DFT results

Task: estimate the r²SCAN result for AuInSn in F-43m, cubic.
Answer: mean Bader atomic volume of gold 26.0 Å3, mean Bader atomic volume of indium 22.1 Å3 and mean Bader atomic volume of tin 25.0 Å3

Q: What does r²SCAN+rVV10 give for CsCuUTe4 in P21/m?
A: The DOS at the Fermi level (SOC included) is 0.18 per eV per atom.

Task: estimate the r²SCAN result for RaSi6ON8 in Imm2, orthorhombic.
Answer: electric field gradient Vzz at Ra -18.9 ×10²¹ V/m², asymmetry parameter of the electric field gradient at Ra 0.60, electric field gradient Vzz at O 8.29 ×10²¹ V/m², asymmetry parameter of the electric field gradient at O 0.44, magnitude of the O quadrupole coupling constant 5.13 MHz and O NQR frequency ν_NQR (highest line) 1.49 MHz

Task: estimate the r²SCAN result for Cd2SiAs4 in Pnma, orthorhombic.
Answer: Si–As nearest-neighbor distance 2.35 Å and Cd–As nearest-neighbor distance 2.69 Å

Q: What does r²SCAN give for CeGa2Al2 in I4/mmm, tetragonal?
A: The nearest-neighbour Ga–Ga distance is 2.51 Å, the Ga–Al nearest-neighbor distance is 2.60 Å and the Ce–Ga nearest-neighbor distance is 3.24 Å.

Q: What does r²SCAN give for Mg14ZrSn in Amm2, orthorhombic?
A: The electric field gradient Vzz at Zr is 1.46 ×10²¹ V/m², the asymmetry parameter of the electric field gradient at Zr is 0.95, the magnitude of the Zr quadrupole coupling constant is 6.21 MHz, the Zr NQR frequency ν_NQR (highest line) is 1.66 MHz, the electric field gradient Vzz at Sn is -17.9 ×10²¹ V/m² and the asymmetry parameter of the electric field gradient at Sn is 0.34.

Q: What does r²SCAN+rVV10 shifted to the HSE06 gap give for CsAgYBr6 in C2, monoclinic?
A: The computed absorption onset relative to the band gap is 0.09 eV, the photon energy at which the direct absorption coefficient reaches 10 μm⁻¹ is 1.30 eV and the η_max of an ideal 0.5 μm thick solar cell (direct transitions only) is 19.9 %.

Q: What does r²SCAN shifted to the HSE06 gap give for CaErO(BO3) in Pnma, orthorhombic?
A: The long-wavelength limit of the optical refractive index n∞ is 1.74, the high-frequency relative permittivity is 3.04, the refractive index at a wavelength of 589 nm is 1.76, the long-wavelength Δn is 0.031, the birefringence Δn at 589 nm is 0.033 and the reciprocal dispersive power is 60.

Q: What does r²SCAN give for Zr5TaC6 in C2/m?
A: The free-carrier plasma frequency is 4.44 eV, the Fermi velocity vF (rms) is 7.47 ×10⁵ m/s, the interconnect figure of merit ρλ is 18.9 ×10⁻¹⁶ Ω m², the minimum unscreened plasma frequency is 4.35 eV, the largest principal value of ωp is 4.55 eV and the resistivity × MFP along the best axis is 18.1 ×10⁻¹⁶ Ω m².

Task: estimate the r²SCAN result for Hf2TiC3 in P-3m1, trigonal.
Answer: magnitude of the Ti quadrupole coupling constant 2.60 MHz and Ti NQR frequency ν_NQR (highest line) 0.556 MHz

Q: What does r²SCAN give for Cd2AlTaO6 in P21/c?
A: The volume is 10.9 Å³/atom.

Q: What does r²SCAN give for Sc2MgPd4Sn in R-3m, rhombohedral?
A: The ΔEf is -0.87 eV atom⁻¹.

Q: What does r²SCAN give for CaNiRuSi2 in I-4m2, tetragonal?
A: The Ni–Si nearest-neighbor distance is 2.34 Å, the Ru–Si nearest-neighbor distance is 2.34 Å and the Ca–Si nearest-neighbor distance is 3.09 Å.

Q: What does r²SCAN give for MnSc2Se4 in Fd-3m?
A: The electron density-of-states effective mass is 0.62 m_e, the NC (300 K) is 1.2e+19 cm⁻³, the gap to the next-higher conduction band in the same spin channel is 0.15 eV, the valence-band hole effective mass is 0.85 m_e, the valence band DOS mass is 1.3 m_e and the Nv at 300 K is 3.6e+19 cm⁻³.

Task: estimate the r²SCAN result for YTi4Co5 in P4/mmm.
Answer: CIE L* 76, CIELAB red-green coordinate a* 2, CIE b* -4 and chroma C* 4

Task: estimate the r²SCAN result for MgCoSn in Pnma, orthorhombic.
Answer: electric field gradient Vzz at Mg 2.27 ×10²¹ V/m², asymmetry parameter of the electric field gradient at Mg 0.76, magnitude of the Mg quadrupole coupling constant 10.9 MHz, Mg NQR frequency ν_NQR (highest line) 3.01 MHz, electric field gradient Vzz at Co 2.31 ×10²¹ V/m² and asymmetry parameter of the electric field gradient at Co 0.33

Task: estimate the r²SCAN result for BaLaRh2N2 in P-4m2, tetragonal.
Answer: magnitude of the La quadrupole coupling constant 25.5 MHz, La NQR frequency ν_NQR (highest line) 5.47 MHz, electric field gradient Vzz at Rh -14.2 ×10²¹ V/m², asymmetry parameter of the electric field gradient at Rh 0.00, electric field gradient Vzz at N -3.08 ×10²¹ V/m² and asymmetry parameter of the electric field gradient at N 0.22

Task: estimate the r²SCAN result for Ti6Nb2Pd in P-1.
Answer: number of electrons in occupied 3d states per Ti atom 2.9, barycentre of the filled part of the Ti 3d band referenced to the Fermi energy -1.21 eV, number of electrons in occupied 4d states per Nb atom 4.6, barycentre of the filled part of the Nb 4d band referenced to the Fermi energy -1.58 eV, number of electrons in occupied 4d states per Pd atom 9.2 and barycentre of the filled part of the Pd 4d band referenced to the Fermi energy -3.93 eV

Q: What does r²SCAN give for Y3Al2Ge4 in C2/m, monoclinic?
A: The ΔEf is -0.73 eV atom⁻¹.

Q: What does r²SCAN+rVV10 give for Ba2PdAuSb2 in P-6m2, hexagonal?
A: The DOS at the Fermi level (SOC included) is 0.23 per eV per atom.

Q: What does r²SCAN give for Co2RhIr2 in Cmmm, orthorhombic?
A: The mean Bader atomic volume of cobalt is 9.7 Å3, the mean Bader atomic volume of rhodium is 13.4 Å3 and the mean Bader atomic volume of iridium is 15.9 Å3.

Task: estimate the r²SCAN result for ordered Pd2Sb0.5As0.5 in Cmc2_1, orthorhombic.
Answer: Pd–As nearest-neighbor distance 2.47 Å and Pd–Sb nearest-neighbor distance 2.64 Å

Task: estimate the r²SCAN+rVV10 result for TlCePdSe3 in P2_1/m, monoclinic.
Answer: free-carrier plasma frequency 1.44 eV, Fermi velocity vF (rms) 2.94 ×10⁵ m/s, interconnect figure of merit ρλ 71.2 ×10⁻¹⁶ Ω m², minimum unscreened plasma frequency 0.17 eV, largest principal value of ωp 2.35 eV and resistivity × MFP along the best axis 26.5 ×10⁻¹⁶ Ω m²

Task: estimate the r²SCAN+rVV10 result for Rb3PbNp3Se8 in R-3m.
Answer: mean Bader atomic volume of rubidium 29.5 Å3, mean Bader atomic volume of lead 25.6 Å3, mean Bader atomic volume of neptunium 21.3 Å3 and mean Bader atomic volume of selenium 38.5 Å3